r2SCAN gives an In atom (bonded to 6 O; 2.82 Å from the defect) at interstitial H (charge +1; as a hydroxyl; nearest metals In at 2.6 Å, In at 2.7 Å, In at 2.8 Å, In at 2.9 Å and In at 2.9 Å) in amorphous-phase In2O3 (remark: not checked against measurements; a learned potential made the glass; without the cell's charged background, about 0.2 eV higher per unit of positive charge; with the core hole its sign may differ) an initial-state chemical shift of the In 1s binding energy from its mean in the defect-free film of 0.13 eV and an In 1s binding energy shift without final-state effects, relative to the same atom in the absence of the defect of 0.07 eV.
rev-vdW-DF2 predicts that H2O on Rh(111) in the presence of preadsorbed acac (1.9 ligands/nm²) (1.57 nm² cell, acac: acetylacetonate) has a q_Bader(ads) of 0.07 e, a work function change upon adsorption, ΔΦ of -0.10 eV and a highest-frequency harmonic mode of the adsorbate of 3611 1/cm.
LDA gives anatase TiO2 with 4 Ti replaced by V and 1 Ti vacancy per 16 f.u. (most favorable arrangement found, C2 symmetry, no external stress, a ≤ b in the ideal anatase frame) (remark: the same calculation in PBEsol on the r2SCAN+rVV10 structure missed its lab check) an ε_∞ along a of 6.99, a high-frequency dielectric constant along b of 6.99 and an optical permittivity ε_∞ along c of 6.33.
HSE06 on r2SCAN geometries gives an O atom (bonded to 1 Ga and 3 Zn at 1.86 to 2.19 Å) in amorphous Ga-Zn-O with Ga:Zn = 1:2 (melt-quench model no. 7, without defects) (remark: such values missed their lab check; a learned potential made the glass; the sign means little, as η is near 1) a ¹⁷O quadrupole coupling constant (C_Q) of 3.28 MHz.
r2SCAN gives a Ga atom (bonded to 5 O; to 4 O without the defect; 2.29 Å from the defect) at interstitial H (charge +1; as a hydroxyl; nearest metals Ga at 2.3 Å, In at 2.7 Å, In at 2.7 Å, In at 2.9 Å and In at 2.9 Å) in amorphous phase of In-Ga-Zn-O with 3:1:2 cation stoichiometry (remark: not checked against measurements; a learned potential made the glass; includes a lasting rearrangement of the glass; without the cell's charged background, about 0.2 eV higher per unit of positive charge; with the core hole its sign may differ) an initial-state chemical shift of the Ga 1s binding energy from its mean in the defect-free film of -0.14 eV and a Ga 1s binding energy shift without final-state effects, relative to the same atom in the absence of the defect of 0.01 eV.
LC-ωPBE-D3(BJ)/SMD//B3LYP-D4 predicts that hydrolytic Si–N scission by the acid H3O⁺(aq) in a SiF3-N(SiH3)2 cluster representing silicon nitride (associative pathway, 4 additional explicit waters, etchant concentration 1 mol/L) (remark: this method missed its lab check; the change with temperature is unreliable; probably too high, as the hydronium must stay beside the bond; ωB97M-V's Si-N barriers are far below those from measured etch rates) has a log10 k (Eyring, per bond, k in s⁻¹, 80 °C, 1 M etchant) of 4.3 and a log10 k (Eyring, per bond, k in s⁻¹, 160 °C, 1 M etchant) of 4.1.
PBEsol ΔSCF on r2SCAN+rVV10 geometries gives an O atom (bonded to C; one of 3 alike) of intact adsorbed dicobalt hexacarbonyl tert-butylacetylene on clean monoclinic HfO2(-111) slab (adsorbed at an areal density of 0.76/nm²) (remark: its lab check passed, but had no case like this; at best metastable, as a reacted form is lower; less sure, as electrons probably drifted into a level that the hole pulls down) an O 1s core ionization energy (relative to the vacuum level of the surface with no adsorbate, calibrated using one experimental peak) of 538.19 eV and an O 1s chemical shift referenced to the substrate's own O 1s line of 2.54 eV.
DD-r2SCAN predicts that Ni on the B site (Ni_{B}) in c-boron monoarsenide (energetically preferred configuration in each charge state) (remark: not checked against measurements) has an Ω_rel for q = -2 with E_F at the valence-band maximum of 10.3 Å^3, a relaxation volume at charge -2, Fermi level at the bottom of the conduction band of 12.3 Å^3, a gradient of formation energy against tensile biaxial strain, (001) plane, charge -2, p-type limit (E_F at VBM) of -143 meV/%, a lowest slope of formation energy vs. tensile strain among defect orientations, uniaxial stress along [110], charge -2, Fermi level at the valence band maximum of -94 meV/% and an upper limit over orientations of the formation energy vs. tensile strain slope, uniaxial stress along [110], charge -2, Fermi energy at the valence band edge of -46 meV/%.
r2SCAN ΔSCF on r2SCAN+rVV10 geometries gives an O atom (bonded to H and C; donating an H bond to O) of intact adsorbed acetic acid on bare, unpassivated amorphous Al2O3 (adsorbed at an areal density of 0.90/nm²) (remark: not checked against measurements; one small patch, and a learned potential made the glass; at best metastable, as a reacted form is lower) an O 1s binding energy shift relative to O bonded to H and C in gas-phase AcOH of -0.12 eV, an initial-state effect on the oxygen 1s binding-energy shift with respect to O bound to H and C in gas-phase AcOH of 1.33 eV and a core-hole screening contribution to the O 1s binding-energy shift relative to O bonded to H and C in gaseous AcOH of -1.45 eV.
CCSD(T)//ωB97X-D3(BJ) predicts that the reaction SnCl3(OSiH3)(g) → SnCl2(OSiH3)(g) + Cl(g) (remark: not checked against measurements) has a bond cleavage energy at 0 K of 3.64 eV.
r2SCAN predicts that a Ga atom (bonded to 5 O; 2.77 Å from the defect) at an O vacancy with one H 4.1 Å away (charge +1; as H on metal; the missing O was bonded to 3 Ga; the metals nearest to the vacant site are Ga at 2.2 Å, Ga at 2.6 Å, Ga at 2.9 Å, Ga at 3.1 Å and Ga at 3.1 Å) in amorphous In-Ga-O with In:Ga = 1:5 (remark: not checked against measurements; a learned potential made the glass; without the cell's charged background, about 0.2 eV higher per unit of positive charge; with the core hole its sign may differ) has an initial-state chemical shift of the Ga 1s binding energy from its mean in the defect-free film of -0.04 eV and a Ga 1s binding energy shift without final-state effects, relative to the same atom in the absence of the defect of -0.08 eV.
HSE06 predicts that an O vacancy holding one H (charge 0; as H on metal; the missing O was bonded to 4 Zn; nearest metals Zn at 1.9 Å, Zn at 2.1 Å, Zn at 2.1 Å, Zn at 2.7 Å and Zn at 3.3 Å) in amorphous In-Zn-O with In:Zn = 1:3 (remark: not checked against measurements; a learned potential made the glass; the structure isn't a minimum in HSE06; it may ionize in a larger cell) has an E(q) − [E(q+1) + E(q−1)]/2 (positive means charge state q is never stable) of 0.81 eV.